First-principles data

Q: What does LAK on r2SCAN geometries give for a Zn atom (bonded to 4 O; 3.12 Å from the defect) at an O vacancy (charge 0; the missing O was bonded to 2 In and 1 Zn; nearest metals Zn at 1.7 Å, In at 1.8 Å, In at 2.2 Å, Zn at 2.7 Å and Zn at 3.1 Å) in amorphous InGaZnO4 (remark: such values missed their lab check; a learned potential made the glass)?
A: The C_Q (e²qQ/h) of ⁶⁷Zn is -33.9 MHz.

Task: estimate the PBEsol result for the [001] step on the (110) surface of Mo (Im-3m, #229) (stepped (320) face without reconstruction, monolayer steps, 11.1 Å terrace width, 11-coordinate Mo atom counting bonds up to 3.25 Å).
Answer: atomic shift from the bulk-truncated position perpendicular to the vicinal plane (positive toward the vacuum) -0.01 angstrom, average change from bulk in the lengths of bonds to neighboring atoms -0.3 % and centre of gravity of the occupied d states referenced to the Fermi energy -2.26 eV

Task: estimate the r²SCAN result for Na substituting for Hf in monoclinic HfO2 (P2_1/c, #14) (spin-polarized, total moment 1 μB at charge state 0 and 0 μB at charge state -1, not the lowest-energy structure but a metastable one at charge state -1) (remark: this method missed its lab check).
Answer: trap level E_t − E_v (0/-) 0.73 eV and trap depth E_c − E_t (0/-) 3.85 eV

Task: estimate the transition-state theory on rev-vdW-DF2//r2SCAN+rVV10 result for the reaction Mo(PhEt)2 → C16H19Mo* + H* (by C-H scission; Mo(PhEt)2 = bis(ethylbenzene)molybdenum) at a full inhibitor layer of 3-hexyne (bound by hexyne → C6H9* + ½ H2; 3.4 per nm²) on clean (110) surface of tungsten (1.48 nm² slab cell, gas phase at 10 Pa) (remark: not checked against measurements; with estimated vibrations).
Answer: E_a(from adsorbed state, 250 °C) in the Arrhenius rate law 1.70 eV, log10 of the rate constant from the adsorbed state in s⁻¹ at 250 °C -4.8 and common logarithm of the rate coefficient for the reverse process (per second) at 250 °C 8.3

Task: estimate the r2SCAN+rVV10 result for the reaction C2H5O* + H2O → EtOH + OH* at a full inhibitor layer of ethanol (bound by EtOH + OH* → C2H5O* + H2O; 3.4 per nm²) on amorphous SiO2 with 4.1 OH per nm² (1.45 nm² cell) (remark: one patch of a glass that a learned potential made; the slab has a lower form).
Answer: r(O–Si) for the bond formed, product structure 1.62 angstrom

Q: What does r²SCAN give for Ti substituting for Ga in alpha-Ga2O3 (R-3c, #167)?
A: The unpaired electron count at charge +1 is 0.0 and the unpaired electron count at charge 0 is 1.

Q: What does RPBE//r2SCAN+rVV10 give for the reaction Si3H8(g) → Si2H5* + SiH3* (dissociative adsorption) at two neighbouring rebonded atoms at a step's foot (bare Si and bare Si) on 2×1-reconstructed Si(001) with rebonded SB steps, otherwise H-terminated (4.73 nm² slab cell) (remark: r2SCAN+rVV10 missed its lab check on barriers; a barrierless path may exist)?
A: The activation energy from the adsorbed state is 0.22 eV, the relative energy of the transition state (zero = separated reactants) is 0.51 eV, the energy barrier of the reverse step is 2.48 eV and the maximum uphill energy along the reaction pathway, from any state to any later one is 0.51 eV.

Task: estimate the HSE06 ΔSCF result for an O atom (bonded to 2 Si at 1.64 to 1.71 Å with an angle of 134°; 2.8 Å from the defect's centre; 2.1 Å into the Si from the interface) at a regular Si-Si bond with added H (charge +1; 1.9 Å into the Si from the interface) in a stack of SiO2/Si(001) stack (structure 2) (remark: atoms' shifts narrowly missed their lab check; one small model of the interface).
Answer: E_B(O 1s, with defect) − E_B(O 1s, same atom without defect) 0.75 eV

Task: estimate the r2SCAN+rVV10 result for the band of the symmetric Si-H stretch of SiH3 bonded to O (one mode per cell) at the reacting site after the step O-H* + SiH3(NSi2H6) → O-SiH3* + disilazane on hydroxylated α-Al2O3(0001) (15.3 bridging OH/nm²) (lateral cell size 1.4 nm²) (remark: such values missed their lab check in r2SCAN+rVV10; the product may have lower forms).
Answer: ν̃_harm 2203 cm-1, anharmonic wavenumber estimated from a Morse potential 2124 cm-1 and vibrational wavenumber in the harmonic approximation with hydrogen exchanged for deuterium 1574 cm-1

Task: estimate the transition-state theory on rev-vdW-DF2//r2SCAN+rVV10 result for the reaction N-H* + Ru(tmm)(CO)3 → N-Ru(CO)3(tmm·H)* (Ru(tmm)(CO)3 = tricarbonyl(trimethylenemethane)ruthenium) at a full inhibitor layer of butylamine (bound by BuNH2 → C4H11N*; 1.7 per nm²) on a-Si3N4 surface bearing 4.3 NH2 groups and 4.3 NH groups per nm² (1.16 nm² slab cell, gas phase at 10 Pa) (remark: not checked against measurements; a higher saddle may lie on the way; an unconfirmed saddle; its edge-sharing tetrahedra may be unusually reactive; one patch of a glass that a learned potential made; other bonds change too; the slab has a lower form; with estimated vibrations).
Answer: common logarithm of the rate coefficient for the reverse process (per second) at 250 °C -0.6

Q: What does optB88-vdW//rev-vdW-DF2 give for HF adsorbed on Ru(0001) precovered with 11.8 O per nm² (1.02 nm² cell) (remark: the same calculation in rev-vdW-DF2 missed its lab check on clean surfaces)?
A: The adsorption energy (negative values indicate binding) is -0.24 eV and the adsorption energy penalty vs. the clean surface (positive = weaker binding) is -0.01 eV.

Q: What does r²SCAN give for an O vacancy near the interface of SiO2 on Si3N4 (4.0 Å into the amorphous SiO2 from interface 1, at a site bonded to 2 Si) (remark: one site in one model; shallow levels aren't counted)?
A: The stable defect charge from VBM to CBM of amorphous Si3N4 is 0.00 e.

Task: estimate the rev-vdW-DF2 on r2SCAN+rVV10 geometries result for the reaction Si-O + NH3 → Si-NH2 + H-O of one molecule with one Si-O bond in a-Si4O5N2 (at one 1.67 Å bond selected for low transition-state and product energies, attacked Si coordinated by 3 O and 1 N, leaving O by 2 Si, Si–O–Si angle 91°) (remark: not checked against measurements; a learned potential made the glass; other bonds change too; the molecule is no longer intact at the start).
Answer: ΔE(free molecule + empty glass → pre-reaction complex) -0.41 eV